{"compound": "diamond cubic Si", "space_group": "Fd-3m", "system": "Ga on Si's site next to Pt on Si's site, charge 0, spin 1/2, about Cs symmetry, nucleus: Si with 1 Pt at 2.33 Å and 3 Si at 2.35 to 2.39 Å, 2.33 Å from the atom with the most spin, mean of 2 alike", "method": "PBEsol on HSE06 geometries", "remark": "the isotropic part lacks core polarization", "Fermi-contact hyperfine coupling a for silicon-29 [MHz]": -17.1, "anisotropic ²⁹Si hyperfine constant b (A∥ = a + 2b) [MHz]": -5.15}
{"compound": "4H-SiC", "space_group": "No. 186", "system": "Pt_{Si}, 4H polytype, charge +1, spin 1/2, on the hexagonal site of Si, about Cs symmetry, nucleus: Si with 4 C at 1.86 to 1.88 Å, 3.15 Å from the atom with the most spin", "method": "r2SCAN on HSE06 geometries", "remark": "the isotropic part lacks core polarization", "Fermi-contact hyperfine coupling a for silicon-29 [MHz]": 12.8, "anisotropic ²⁹Si hyperfine constant b (A∥ = a + 2b) [MHz]": -0.72}